Na$_2$Sm$_2$Ti$_3$O$_{10}$ (space group I4/mmm) | DFT-r2SCAN (remark: has imaginary modes; without LO-TO splitting) | ω$_{max}$(Γ) 902 cm⁻¹
Cu$_2$CdGeSe$_3$S (space group Cm) | DFT-r2SCAN | RMS displacement per Cartesian direction of Se atoms at 0 K 4.3 pm | RMS displacement per Cartesian direction of Se atoms at 300 K 10.6 pm | RMS displacement per Cartesian direction of Cd atoms at 0 K 4.7 pm | RMS displacement per Cartesian direction of Cd atoms at 300 K 13.0 pm
dihafnium selenide (Hf$_2$Se) (space group P6$_3$/mmc) | PBEsol + spin-orbit coupling | temperature coefficient of resistivity at 300 K 0.35 % per K | specific electrical resistance at 77 K 11 μΩ-cm | lowest 8 nm nanowire resistivity among the three axes at 300 K 64 μΩ-cm | current-weighted electron mean free path at 300 K 5.6 nm | transport relaxation time τ$_{tr}$ (Drude model, 300 K) 16 fs | electronic contribution to the thermal conductivity at 300 K (Wiedemann–Franz law) 13 W/mK
half-Heusler ZrIrAs | DFT-r2SCAN | low-frequency dielectric constant 22.3
AgCoF$_6$ (space group P$\bar{1}$), 300 K | r2SCAN+U+rVV10 | frequency at 50% cumulative lattice thermal conductivity 54 cm⁻¹ | frequency at 90% cumulative lattice thermal conductivity 156 cm⁻¹
brownmillerite-type Sr$_2$MnAlO$_5$, 300 K | r2SCAN+U | frequency at 50% cumulative lattice thermal conductivity 67 cm⁻¹ | frequency at 90% cumulative lattice thermal conductivity 422 cm⁻¹
HgZn$_3$S$_4$ (space group P$\bar{4}$3m), conduction electrons | HSE06 + spin-orbit coupling | Seebeck coefficient (1e+18 cm⁻³ doping, 900 K) -419 μV K⁻¹ | Seebeck coefficient (1e+19 cm⁻³ doping, 900 K) -228 μV K⁻¹ | Seebeck coefficient (1e+20 cm⁻³ doping, 900 K) -82 μV K⁻¹
PbFeO(BO$_3$) (space group Pnma) | r2SCAN+U | energy above hull (E$_{hull}$) 0.0 meV/atom | crystal density 6.31 g/cm3 | formation energy per atom including spin-orbit coupling -1.947 eV atom⁻¹
Ba$_2$Ga$_2$SiO$_7$ (space group P2$_1$) | DFT-r2SCAN (remark: signs depend on the cell's orientation) | piezoelectric coefficient e34 -0.02 C m⁻² | piezoelectric coefficient e36 0.15 C m⁻²
YTiNi (space group P4/nmm) | DFT-r2SCAN | temperature coefficient of resistivity at 300 K 0.36 % per K | specific electrical resistance at 77 K 8.0 μΩ-cm | lowest 8 nm nanowire resistivity among the three axes at 300 K 58 μΩ-cm | current-weighted electron mean free path at 300 K 2.9 nm | transport relaxation time τ$_{tr}$ (Drude model, 300 K) 8.9 fs | electronic contribution to the thermal conductivity at 300 K (Wiedemann–Franz law) 15 W/mK
indium(II) telluride (InTe) (space group P6$_3$/mmc) | DFT-HSE06 | high-frequency dielectric constant 8.07 | RI 2.84 | birefringence Δn 0.167 | optical reflectivity at photon energies below E$_g$ 0.230 | electronic contribution to the polarizability 12.0 Å³ per formula unit
Fe$_4$OF$_6$ (space group P4$_2$/nmc) | r2SCAN+U | average phonon frequency of the Fe atoms 195 cm⁻¹ | average phonon frequency of the O atoms 426 cm⁻¹ | average phonon frequency of the F atoms 276 cm⁻¹
scandium digermanide (ScGe$_2$) (space group Cmcm) | DFT-r2SCAN | mean coefficient of linear thermal expansion at 100 K 9.4 ppm/°C | mean coefficient of linear thermal expansion at 200 K 13.1 ppm/°C | mean coefficient of linear thermal expansion at 300 K 14.1 ppm/°C | mean coefficient of linear thermal expansion at 400 K 14.5 ppm/°C | mean coefficient of linear thermal expansion at 500 K 14.8 ppm/°C | mean coefficient of linear thermal expansion at 700 K 15.0 ppm/°C
SrPd4O8 (space group R-3m) | DFT-r2SCAN (remark: may be too low, without LO-TO splitting) | phonon cutoff frequency 594 cm⁻¹
CuV$_3$O$_8$ (space group P$\bar{1}$) | DFT-r2SCAN | calculated E$_{gap}$ 0.43 eV
zinc zirconate (ZnZrO$_3$) (space group R$\bar{3}$c), holes in the valence band | r2SCAN + spin-orbit coupling | Seebeck coefficient (1e+18 cm⁻³ doping, 900 K) 861 μV K⁻¹ | Seebeck coefficient (1e+19 cm⁻³ doping, 900 K) 663 μV K⁻¹ | Seebeck coefficient (1e+20 cm⁻³ doping, 900 K) 465 μV K⁻¹ | Seebeck coefficient (1e+21 cm⁻³ doping, 900 K) 272 μV K⁻¹